Simulation summary

Task: estimate the r2SCAN+D3(BJ) result for Mo<sub>2</sub>Se<sub>8</sub>SnW [P3m1].
Answer: bulk modulus 44 GPa

Q: What does PBEsol give for GaNiW<sub>6</sub> [Pm-3]?
A: The reflectance at 589 nm is 59.55 %, the refractive index at 589 nm is 3.837 and the refractive index at 193 nm is 2.078.

Q: What does SCAN+rVV10 give for C<sub>4</sub>CrMo<sub>2</sub>W [Cm]?
A: The density of states within about 0.4 eV of the Fermi level is 0.240 states/eV per atom.

Q: What does RPA@PBEsol give for CaMn2C2 [Fddd] (spins ferromagnetic) (remark: doubtful: it includes the strain energy of another functional's geometry)?
A: The formation energy is -0.10 eV per atom.